First-principles data

We ran r²SCAN on an O atom (bonded to 2 In and 1 Zn; 2.85 Å from the defect) at interstitial H (charge +1; as a hydroxyl; nearest metals Zn at 2.6 Å, Zn at 2.6 Å, Zn at 2.7 Å, In at 2.9 Å and Ga at 3.1 Å) in amorphous InGaZnO4 (cooled at 270 K/ps) (remark: such values missed their lab check; a learned potential made the glass) and found that its ¹⁷O quadrupolar coupling constant C_Q is 4.50 MHz and its electric-field-gradient (EFG) asymmetry η is 0.45.

When an O atom (bonded to 2 In, 1 Ga and 1 Zn; 3.25 Å from the defect) at interstitial H (charge +1; as a hydroxyl; nearest metals Ga at 2.4 Å, In at 2.6 Å, In at 2.6 Å, In at 2.9 Å and Ga at 3.2 Å) in amorphous InGaZnO_x (In/Ga/Zn molar ratio 4/1/1) is calculated with HSE06 on r2SCAN geometries (remark: such values missed their lab check; a learned potential made the glass), the ¹⁷O quadrupolar coupling constant C_Q is -2.24 MHz.

We ran HSE06 on r2SCAN geometries on an O atom (bonded to 2 In, 1 Ga and 1 Zn; 2.71 Å from the defect) at an O vacancy holding one H (charge +1; as H on metal; the missing O was bonded to 1 In and 2 Ga; nearest metals Ga at 1.8 Å, In at 2.0 Å, Ga at 2.7 Å, Zn at 3.2 Å and In at 3.3 Å) in amorphous InGaZnO_x (In/Ga/Zn molar ratio 2/1/1) (remark: such values missed their lab check; a learned potential made the glass) and found that its ¹⁷O quadrupolar coupling constant C_Q is -2.03 MHz.

We ran LAK on r2SCAN geometries on an O atom (bonded to 3 In and 1 Ga; 3.79 Å from the defect) at an O vacancy (charge +2; the missing O was bonded to 3 In and 1 Zn; nearest metals Zn at 1.9 Å, In at 1.9 Å, In at 2.6 Å, In at 2.9 Å and In at 3.0 Å) in amorphous InGaZnO_x (In/Ga/Zn molar ratio 3/1/2) (remark: such values missed their lab check; a learned potential made the glass) and found that its ¹⁷O quadrupolar coupling constant C_Q is 3.92 MHz.

When an O atom (bonded to 2 In and 1 Ga; 3.42 Å from the defect) at interstitial H (charge -1; as a hydroxyl; nearest metals Ga at 2.4 Å, Zn at 2.5 Å, Ga at 2.8 Å, Ga at 2.9 Å and In at 3.0 Å) in amorphous InGaZnO_x (In/Ga/Zn molar ratio 4/2/3) is calculated with LAK on r2SCAN geometries (remark: such values missed their lab check; a learned potential made the glass; it may ionize in a larger cell; metals trap two of the electrons, and in HSE06 such forms are almost never as stable as charge +1; includes a lasting rearrangement of the glass), the ¹⁷O quadrupolar coupling constant C_Q is 3.94 MHz.

We ran HSE06 on r2SCAN geometries on an O atom (bonded to 2 In and 1 Zn at 1.92 to 2.14 Å) in amorphous indium-zinc oxide (1:1 In:Zn) (defect-free, melt-quenched sample 1) (remark: such values missed their lab check; a learned potential made the glass) and found that its ¹⁷O quadrupolar coupling constant C_Q is 4.79 MHz.

When an O atom (bonded to 4 In; to 3 In without the defect; 2.70 Å from the defect) at interstitial H (charge -1; as H on metal; nearest metals In at 1.8 Å, In at 2.2 Å, In at 2.5 Å, In at 3.0 Å and In at 3.1 Å) in amorphous indium-gallium oxide (3:1 In:Ga) is calculated with LAK on r2SCAN geometries (remark: such values missed their lab check; a learned potential made the glass; usually not the lowest form at this charge), the ¹⁷O quadrupolar coupling constant C_Q is -2.29 MHz.

We ran LAK on r2SCAN geometries on an O atom (bonded to 2 In, 1 Ga and 1 Zn; 3.63 Å from the defect) at an O vacancy holding two H (charge +2; as one H on metal and a hydroxyl; the missing O was bonded to 2 In, 1 Ga and 1 Zn; nearest metals In at 2.1 Å, Zn at 2.2 Å, In at 2.2 Å, Ga at 2.4 Å and Ga at 3.7 Å) in amorphous InGaZnO_x (In/Ga/Zn molar ratio 10/1/1) (remark: such values missed their lab check; a learned potential made the glass) and found that its ¹⁷O quadrupolar coupling constant C_Q is 2.69 MHz.

We ran r2SCAN with semicore states on an O atom (bonded to 1 Ga and 2 Zn at 1.81 to 1.99 Å) in amorphous In-Ga-Zn oxide (In:Ga:Zn = 1:3:2) (defect-free, quenched sample 3) (remark: such values missed their lab check; a learned potential made the glass) and found that its ¹⁷O quadrupolar coupling constant C_Q is 6.31 MHz.